At the r²SCAN level, Pb at the Σ5 (210)[001] symmetric tilt grain boundary in fcc Al (one solute atom per 0.89 nm²) (remark: not checked against measurements) shows a ΔE_seg,FS from substitutional bulk Al, minimum-energy site on either fracture surface, negative if bound of -2.41 eV.